Computed values

Compound, Space group, Method, Shear modulus [GPa], Young's modulus [GPa]
chalcopyrite-type LiPN2, -, DFT-r2SCAN, 107, 258
Y2MgZrO6, R3, DFT-r2SCAN, 69, 179
Zr5CSb3, P63/mcm, DFT-r2SCAN, 67, 171
Ce2O3, P-3m1, r2SCAN+U, 45, 120
SnHfF8, Cmmm, DFT-r2SCAN, 43, 103
Si2B11P, Cmc2_1, DFT-r2SCAN, 125, 297
In2SrGe6As2, P-3m1, DFT-r2SCAN, 43, 104
TiVGaC, P-3m1, DFT-r2SCAN, 129, 309